We ran TM on a neutral O interstitial (Oᵢ) in MgYPd₅P₂ in P4/mmm (36-atom supercell) and found that its density of states within about 0.4 eV of the Fermi level is 0.297 states/eV per atom.
We ran HISS on K₂AgVS₄ in Fddd and found that its computed band gap is 2.76 eV.
When MgZn2-type YbCd₂ is calculated with HSE06 hybrid DFT (remark: doubtful: it includes the strain energy of another functional's geometry), the formation energy is -0.31 eV/atom.
When an In dopant on a vanadium site (In_V) (site 2 of 2) in TaV₂SnS₈ in P2/m (1 out of 4) is calculated with r²SCAN+D3(BJ), the substitution energy is 1.79 eV.
We ran r2SCAN meta-GGA on VCo₃Ni₃ in P6₃/m (remark: doubtful) and found that its lattice constant a is 6.608 Å, its lattice constant c is 4.016 Å, its density is 8.831 g/cm³, its mean distance to the nearest neighbour is 2.458 Å and its shortest distance between two atoms is 2.449 Å.
We ran r2SCAN meta-GGA on the (110) surface of MoRu2Si in P4/mmm (8.1 Å film) and found that its density of states within about 0.2 eV of the Fermi level is 0.697 states/eV per atom.
We ran AM05 on an Al dopant on a B site (AlB) in Ca₃BPO₃ in P6₃/mmc (1 out of 6) (remark: doubtful: it includes the strain energy of another functional's geometry) and found that its substitution energy is 1.95 eV.
We ran OFR2 on the neutral Sr vacancy (VSr) (site 2 of 2) in Sr₅Cu₂O₈ in I4/mmm (45-atom cell, μi = μi(pure element)) (remark: doubtful: it includes the strain energy of another functional's geometry) and found that its formation energy is 7.24 eV.
We ran HSE12 on the LaCu₃Ge₂ (10-10) surface in P6₃/mmc (10.6 Å thick layer) and found that its density of states within about 0.2 eV of the Fermi level is 0.374 states/eV per atom.
When a 2D slab of Sc₂Bi₂Sb₂Te₉ in Cm (2-layer-thick film) is calculated with r²SCAN+D3(BJ) (remark: doubtful), the hole mass (harmonic mean over directions) is 2.000 m_e.
We ran SOGGA on Mg2AgPd3Al4 in P1 and found that its computed band gap is 0.00 eV.
When a neutral C interstitial (Cᵢ) in Zr₃CN₂ in P-6m2 (36-atom cell, μi = μi(pure element)) is calculated with r2SCAN meta-GGA, the formation energy is 3.47 eV.